First-principles data

Within r²SCAN+rVV10, AuCsC₂ [P4/mmm] is found to have a density of 5.12 g/cm³, an energy above competing phases of 354 meV/atom and a cohesive energy of 4.83 eV/atom.